First-principles data

Calculations on a Sb-for-Hf substitution (Sb_{Hf}) in delta-hafnium(III) nitride (1/27 substitution) with rev-vdW-DF2 (remark: doubtful: it includes the strain energy of another functional's geometry) yield a substitutional energy of 7.35 eV.